Calculated properties

## GaAl$_{4}$As$_{3}$Sb$_{2}$ (Cm), $\mathrm{Sn_{Al}}$ defect (site 4 of 4), sublattice concentration 1/12
DFT-PBE results
remark: doubtful
total spin magnetic moment of the cell: 0.094 Bohr magnetons
largest local spin magnetic moment μ$_{spin}$: 0.013 Bohr magnetons

## tin(IV) pyrophosphate (SnP$_{2}$O$_{7}$) (P$\bar{1}$), $\mathrm{F_{O}}$ defect (site 5 of 7), sublattice concentration 1/28
DFT (r2SCAN) results
total spin magnetic moment of the cell: 1 Bohr magnetons
largest local spin magnetic moment μ$_{spin}$: 0.142 Bohr magnetons

## In3Ga2AlAs6 (Cm), neutral Ga vacancy (site 2 of 2), 36-atom cell
DFT-PBE results
remark: doubtful
total spin magnetic moment of the cell: 0.132 Bohr magnetons
largest local spin magnetic moment μ$_{spin}$: 0.013 Bohr magnetons

## InGaO3 (Cm), N substituting for O (next to 1 Ga and 3 In), 8.33% N
DFT-PBE results
total spin magnetic moment of the cell: 1 Bohr magnetons
largest local spin magnetic moment μ$_{spin}$: 0.331 Bohr magnetons

## Bi$_{2}$BrI$_{5}$ (Cm), $\mathrm{Bi_{i}}^{×}$ defect, 24 atoms per supercell
PBE+D3(BJ) results
remark: doubtful
total spin magnetic moment of the cell: 0.500 Bohr magnetons
largest local spin magnetic moment μ$_{spin}$: 0.060 Bohr magnetons

## ScIn$_{2}$Al$_{3}$N$_{6}$ (P31m), $\mathrm{Va_{In}}^{×}$ defect, 36 atoms per supercell
DFT-PBE results
total spin magnetic moment of the cell: 3 Bohr magnetons
largest local spin magnetic moment μ$_{spin}$: 0.500 Bohr magnetons

## GeSi3 (Pmn21), neutral Ge vacancy, under +1.5% of biaxial strain in the (001) plane, 32-atom cell
LAK results
total spin magnetic moment of the cell: 2 Bohr magnetons
largest local spin magnetic moment μ$_{spin}$: 0.173 Bohr magnetons

## La$_{2}$Y$_{2}$N$_{3}$F$_{3}$ (Pm), $\mathrm{Sr_{La}}$ defect (next to 4 F and 3 N), 25% Sr substitution
DFT (LDA) results
remark: doubtful
total spin magnetic moment of the cell: 0.001 Bohr magnetons
largest local spin magnetic moment μ$_{spin}$: 0.000 Bohr magnetons

## aluminum nitride (AlN) (F$\bar{4}$3m), $\mathrm{S_{N}}$ defect, sublattice concentration 1/27
AM05 results
remark: doubtful
total spin magnetic moment of the cell: 0.002 Bohr magnetons
largest local spin magnetic moment μ$_{spin}$: 0.000 Bohr magnetons

## Na3HfF8 (Cmcm), neutral H interstitial, 24-atom cell
AM05 results
total spin magnetic moment of the cell: 1 Bohr magnetons
largest local spin magnetic moment μ$_{spin}$: 0.447 Bohr magnetons

## ZnZrF6 (Fm-3m), O substituting for F, 16.7% O
DFT-PBE results
total spin magnetic moment of the cell: 1 Bohr magnetons
largest local spin magnetic moment μ$_{spin}$: 0.748 Bohr magnetons

## PaCl5 (C2/c), neutral Cl vacancy (site 1 of 3), 36-atom cell
rVV10 results
total spin magnetic moment of the cell: 1 Bohr magnetons
largest local spin magnetic moment μ$_{spin}$: 0.208 Bohr magnetons

## CsCl-type cobalt monosilicide (Pm$\bar{3}$m), $\mathrm{Ru_{Co}}$ defect, sublattice concentration 1/16
rSCAN results
remark: doubtful
total spin magnetic moment of the cell: 14.23 Bohr magnetons

## alpha-silicon nitride, $\mathrm{S_{N}}$ defect (site 2 of 4), sublattice concentration 1/16
PBE+D3 results
remark: doubtful: the moment doesn't fit the electron count, so bands are partly filled on this k-mesh
total spin magnetic moment of the cell: 0.888 Bohr magnetons
largest local spin magnetic moment μ$_{spin}$: 0.037 Bohr magnetons

## HfSiC2 (R3m), In substituting for Si, under +2.25% of biaxial strain in the (0001) plane (on the ordered crystal's own axes), 1 in 7
DFT-PBE results
remark: doubtful
total spin magnetic moment of the cell: 0.294 Bohr magnetons
largest local spin magnetic moment μ$_{spin}$: 0.012 Bohr magnetons

## In$_{3}$P$_{2}$Sb (P3m1), $\mathrm{Sn_{Sb}}$ defect, sublattice concentration 1/4
r2SCAN+D3(BJ) results
remark: doubtful: the moment doesn't fit the electron count, so bands are partly filled on this k-mesh
total spin magnetic moment of the cell: 0.667 Bohr magnetons
largest local spin magnetic moment μ$_{spin}$: 0.142 Bohr magnetons